Computed values

[r2SCAN+SOC] rhombohedral Rb2Sr(SeO4)2 (#166), electron carriers: Seebeck coefficient (1e+18 cm⁻³ doping, 300 K) = -410 μV/K, Seebeck coefficient (1e+19 cm⁻³ doping, 300 K) = -219 μV/K, Seebeck coefficient (1e+20 cm⁻³ doping, 300 K) = -72 μV/K
[HSE06+SOC] monoclinic Y4Te3S4 (#12), holes: Seebeck coefficient (1e+18 cm⁻³ doping, 300 K) = 585 μV/K, Seebeck coefficient (1e+19 cm⁻³ doping, 300 K) = 388 μV/K, Seebeck coefficient (1e+20 cm⁻³ doping, 300 K) = 198 μV/K, Seebeck coefficient (1e+21 cm⁻³ doping, 300 K) = 58 μV/K
[HSE06+SOC] trigonal CaCd2P2 (#164), electron carriers: Seebeck coefficient (1e+18 cm⁻³ doping, 300 K) = -252 μV/K, Seebeck coefficient (1e+19 cm⁻³ doping, 300 K) = -87 μV/K, Seebeck coefficient (1e+20 cm⁻³ doping, 300 K) = -84 μV/K
[HSE06+SOC] rhombohedral LaLuO3 (lanthanum lutetium oxide) (#148), holes: Seebeck coefficient (1e+18 cm⁻³ doping, 300 K) = 700 μV/K, Seebeck coefficient (1e+19 cm⁻³ doping, 300 K) = 502 μV/K, Seebeck coefficient (1e+20 cm⁻³ doping, 300 K) = 306 μV/K, Seebeck coefficient (1e+21 cm⁻³ doping, 300 K) = 130 μV/K
[r2SCAN+SOC] scheelite-type potassium periodate, electron carriers: Seebeck coefficient (1e+18 cm⁻³ doping, 300 K) = -454 μV/K, Seebeck coefficient (1e+19 cm⁻³ doping, 300 K) = -260 μV/K, Seebeck coefficient (1e+20 cm⁻³ doping, 300 K) = -98 μV/K, Seebeck coefficient (1e+21 cm⁻³ doping, 300 K) = -25 μV/K
[r2SCAN+SOC] orthorhombic KBePO4 (potassium beryllium phosphate) (#33), electron carriers: Seebeck coefficient (1e+18 cm⁻³ doping, 300 K) = -418 μV/K, Seebeck coefficient (1e+19 cm⁻³ doping, 300 K) = -227 μV/K, Seebeck coefficient (1e+20 cm⁻³ doping, 300 K) = -74 μV/K
[HSE06+SOC] monoclinic PtSnS4 (#12), electron carriers: Seebeck coefficient (1e+18 cm⁻³ doping, 300 K) = -614 μV/K, Seebeck coefficient (1e+19 cm⁻³ doping, 300 K) = -417 μV/K, Seebeck coefficient (1e+20 cm⁻³ doping, 300 K) = -231 μV/K, Seebeck coefficient (1e+21 cm⁻³ doping, 300 K) = -97 μV/K
[HSE06+SOC] orthorhombic MgOs3B4 (#63), electron carriers: Seebeck coefficient (1e+18 cm⁻³ doping, 300 K) = -1 μV/K, Seebeck coefficient (1e+19 cm⁻³ doping, 300 K) = -1 μV/K, Seebeck coefficient (1e+20 cm⁻³ doping, 300 K) = 0 μV/K, Seebeck coefficient (1e+21 cm⁻³ doping, 300 K) = 2 μV/K
[HSE06+SOC] FeSi-type PtGa, electron carriers: Seebeck coefficient (1e+18 cm⁻³ doping, 300 K) = 19 μV/K, Seebeck coefficient (1e+19 cm⁻³ doping, 300 K) = 19 μV/K, Seebeck coefficient (1e+20 cm⁻³ doping, 300 K) = 19 μV/K, Seebeck coefficient (1e+21 cm⁻³ doping, 300 K) = 13 μV/K
[HSE06+SOC] hexagonal K5AuP2 (#194), holes: Seebeck coefficient (1e+18 cm⁻³ doping, 300 K) = 752 μV/K, Seebeck coefficient (1e+19 cm⁻³ doping, 300 K) = 554 μV/K, Seebeck coefficient (1e+20 cm⁻³ doping, 300 K) = 355 μV/K, Seebeck coefficient (1e+21 cm⁻³ doping, 300 K) = 156 μV/K
[r2SCAN+SOC] monoclinic Ba2LaBiO6 (#12), electron carriers: Seebeck coefficient (1e+18 cm⁻³ doping, 300 K) = -404 μV/K, Seebeck coefficient (1e+19 cm⁻³ doping, 300 K) = -214 μV/K, Seebeck coefficient (1e+20 cm⁻³ doping, 300 K) = -88 μV/K, Seebeck coefficient (1e+21 cm⁻³ doping, 300 K) = -36 μV/K
[r2SCAN+SOC] monoclinic InBr3 (indium(III) bromide) (#12), holes: Seebeck coefficient (1e+18 cm⁻³ doping, 300 K) = 708 μV/K, Seebeck coefficient (1e+19 cm⁻³ doping, 300 K) = 510 μV/K, Seebeck coefficient (1e+20 cm⁻³ doping, 300 K) = 318 μV/K, Seebeck coefficient (1e+21 cm⁻³ doping, 300 K) = 143 μV/K
[HSE06+SOC] wolframite-type gallium niobate, electron carriers: Seebeck coefficient (1e+18 cm⁻³ doping, 300 K) = -570 μV/K, Seebeck coefficient (1e+19 cm⁻³ doping, 300 K) = -373 μV/K, Seebeck coefficient (1e+20 cm⁻³ doping, 300 K) = -187 μV/K, Seebeck coefficient (1e+21 cm⁻³ doping, 300 K) = -90 μV/K
[r2SCAN+SOC] orthorhombic PbSO4 (lead sulphate) (#62), electron carriers: Seebeck coefficient (1e+18 cm⁻³ doping, 300 K) = -687 μV/K, Seebeck coefficient (1e+19 cm⁻³ doping, 300 K) = -489 μV/K, Seebeck coefficient (1e+20 cm⁻³ doping, 300 K) = -294 μV/K, Seebeck coefficient (1e+21 cm⁻³ doping, 300 K) = -116 μV/K
[HSE06+SOC] tetragonal SrS2 (strontium disulfide) (#140), holes: Seebeck coefficient (1e+18 cm⁻³ doping, 300 K) = 443 μV/K, Seebeck coefficient (1e+19 cm⁻³ doping, 300 K) = 250 μV/K, Seebeck coefficient (1e+20 cm⁻³ doping, 300 K) = 93 μV/K, Seebeck coefficient (1e+21 cm⁻³ doping, 300 K) = 30 μV/K
[HSE06+SOC] rhombohedral Ba3MoO6 (#148), electron carriers: Seebeck coefficient (1e+18 cm⁻³ doping, 300 K) = -625 μV/K, Seebeck coefficient (1e+19 cm⁻³ doping, 300 K) = -427 μV/K, Seebeck coefficient (1e+20 cm⁻³ doping, 300 K) = -234 μV/K, Seebeck coefficient (1e+21 cm⁻³ doping, 300 K) = -67 μV/K